First-principles data

According to PBE+D3(BJ), HfVPtSe6 [No. 156] (-1% biaxial strain parallel to (11-20)) has an a of 3.622 Å, a unit-cell parameter c of 16.56 Å, a ρ_calc of 7.863 g/cm3, an average nearest-neighbor distance of 2.554 Å, a shortest V–neighbor distance in the first coordination shell of 2.518 Å and a largest V–ligand distance in the first coordination shell of 2.549 Å.
At the PET-OMAD-S (machine-learned potential) level, LiNiAl2 [No. 225] shows a lowest Γ-point phonon frequency excluding acoustic modes (imaginary reported as negative) of 216.2 cm^-1.
At the DFT (PBEsol) level, La2MnFeO6 [R-3] (+1% uniaxial strain along [0001]) (remark: not the ground state) shows a near-Fermi-level density of states (DOS, window half-width ≈ 0.2 eV) of 0.302 states/eV per atom, a spin polarization near the Fermi level of -99.91 %, a highest spin moment of any atom of 3.585 μB, a strain energy E_s of 0.709 meV per atom and a uniaxial stress (+ tensile, − compressive) of 2.147 GPa.
At the PBE0@PBE level, an atomically thin sheet of ordered Hf0.5Zr0.5SSe (isotropic in-plane strain of -0.75%) shows a calculated minimum direct band gap of 2.239 eV.
At the PET-OMat-S (machine-learned potential) level, Au2CuInSn4 [P2/m] shows an enthalpy of formation of -0.07 eV/atom.
According to DFT (PBEsol), NbMo5N6 [No. 12] (+3% uniaxial deformation along [001]) has a mean atomic volume of 10.1 Å³ per atom.
At the MACE-MPA-0 (machine-learned potential) level, MgZn2Se3 [No. 156] shows a bulk modulus B_0 of 53 GPa.
According to SevenNet-l3i5 (machine-learned potential), In2Al5 [No. 139] has an enthalpy of formation of 0.08 eV/atom.
At the AM05 level, CuSiSb2 [No. 123] (pressure: 6 GPa) shows a near-Fermi-level density of states (DOS, window half-width ≈ 0.2 eV) of 0.478 states/eV per atom.
According to Stillinger-Weber (force field), ordered CdSe0.25Te0.75 [No. 25] (-3% biaxial strain parallel to (100)) has a strain energy E_s of 15.10 meV per atom and a mean biaxial stress (tension positive) of -2.535 GPa.
At the DFT (PBE) level, Mo3Ti [No. 223] (remark: doubtful) shows a near-Fermi-level density of states (DOS, window half-width ≈ 0.2 eV) of 1.065 states/eV per atom.
According to HSE06@PBE, K2ZnZrS4 [F-43m] has a calculated minimum direct band gap of 2.527 eV.